DFT results

Cs3RbCl4 (Im-3m)
functional: GGA-PBEsol
lattice parameter along the a axis: 8.070 Å
density: 3.956 g/cm³
average nearest-neighbour interatomic distance: 3.494 Å

Y3P2Bi (P-3m1)
functional: GGA-PBEsol
density of states within about 0.4 eV of the Fermi energy: 0.294 states/eV per atom